Calculated properties

Formula; Symmetry; System; Method; Remark; Result
cubic Al8SbAs7; F-43m; C in an interstitial position (C_i), an ordered alloy; r2SCAN; "the spin is unsure; a lower state may be missing"; "unpaired electrons (charge +1) 1; unpaired electrons (charge 0) 2; unpaired electrons (charge -1) 1; unpaired electrons (charge -2) 0.0; local moment on the C atom (charge +1, in its PAW sphere) 0.38 μB; local moment on the C atom (charge 0, in its PAW sphere) 0.44 μB"
B-niobia; C2/c; N in an interstitial position (N_i); r2SCAN; "the spin is unsure; a lower state may be missing"; "unpaired electrons (charge +3) 0.0; unpaired electrons (charge +1) 0.0; unpaired electrons (charge 0) 1; unpaired electrons (charge -1) 0.0; unpaired electrons (charge -3) 0.0"
cubic GaAl3P4; P-43m; As in an interstitial position (As_i), an ordered alloy; r2SCAN; "the spin is unsure; a lower state may be missing; the guest may have taken a host atom's site"; "unpaired electrons (charge +4) 1; local moment on the As atom (charge +4, in its PAW sphere) 0.09 μB"
monoclinic tungstic oxide; P2_1/c; substitutional Cd impurity at the W site (Cd_W); r2SCAN; -; "unpaired electrons (charge +4) 2; unpaired electrons (charge +3) 1; unpaired electrons (charge +2) 0.0; unpaired electrons (charge +1) 1; unpaired electrons (charge 0) 0.0; unpaired electrons (charge -4) 0.0"
InAlP2; P-4m2; K on In's site; r2SCAN; the spin is unsure; "unpaired electrons (charge +1) 1; unpaired electrons (charge -1) 1; unpaired electrons (charge -2) 0.0; local moment on the K atom (charge +1, in its PAW sphere) 0.02 μB; local moment on the K atom (charge -1, in its PAW sphere) 0.04 μB"
rhombohedral PZT 50/50; R3m; substitutional Co impurity at the Zr site (Co_Zr); r2SCAN; -; "unpaired electrons (charge +3) 0.0; unpaired electrons (charge +1) 2; unpaired electrons (charge 0) 1; unpaired electrons (charge -2) 3; unpaired electrons (charge -3) 2"
ceria (CeO2); Fm-3m; interstitial Ag; r2SCAN; "the spin is unsure; a lower state may be missing"; "unpaired electrons (charge +2) 1; unpaired electrons (charge +1) 0.0; local moment on the Ag atom (charge +2, in its PAW sphere) 0.30 μB"
hexagonal lanthanum(III) oxide; -; Pd in an interstitial position (Pd_i); r2SCAN; "the spin is unsure; a lower state may be missing"; unpaired electrons (charge -2) 0.0
HfSiO4; I41/amd; vanadium (V, which isn't a vacancy) on Si's site; r2SCAN; -; "unpaired electrons (charge +1) 0.0; unpaired electrons (charge 0) 1; unpaired electrons (charge -1) 2; unpaired electrons (charge -2) 3; local moment on the V atom (charge 0, in its PAW sphere) 0.91 μB; local moment on the V atom (charge -1, in its PAW sphere) 1.74 μB"
rhombohedral Bi3SbTe6; R-3m; Cr in an interstitial position (Cr_i), an ordered alloy; r2SCAN+rVV10; a lower state may be missing; "unpaired electrons (charge +3) 3; unpaired electrons (charge +2) 4; unpaired electrons (charge +1) 5; local moment on the Cr atom (charge +3, in its PAW sphere) 3.14 μB; local moment on the Cr atom (charge +2, in its PAW sphere) 3.41 μB; local moment on the Cr atom (charge +1, in its PAW sphere) 3.63 μB"
Aurivillius-phase SBT; Cmc2_1; substitutional Cr impurity at the Bi site (Cr_Bi); r2SCAN; -; "unpaired electrons (charge +3) 0.0; unpaired electrons (charge 0) 3; unpaired electrons (charge -1) 4; local moment on the Cr atom (charge 0, in its PAW sphere) 2.63 μB; local moment on the Cr atom (charge -1, in its PAW sphere) 3.28 μB"
tetragonal MgZnSe2; P-4m2; substitutional La impurity at the Zn site (La_Zn), an ordered alloy; r2SCAN+rVV10; -; "unpaired electrons (charge +1) 0.0; unpaired electrons (charge 0) 1"
tetragonal GeSi3; P-4m2; substitutional Mg impurity at the Si site (Mg_Si), an ordered alloy, on the 2g site with 2 Si + 2 Ge neighbours at a mean 2.38 Å; r2SCAN; the spin is unsure; "unpaired electrons (charge -1) 1; unpaired electrons (charge -2) 0.0; local moment on the Mg atom (charge -1, in its PAW sphere) 0.02 μB"
α-gallia; R-3c; Ar in an interstitial position (Ar_i); r2SCAN; "the spin is unsure; a lower state may be missing"; "unpaired electrons (charge +3) 1; unpaired electrons (charge +2) 0.0; unpaired electrons (charge 0) 0.0; local moment on the Ar atom (charge +3, in its PAW sphere) 0.01 μB"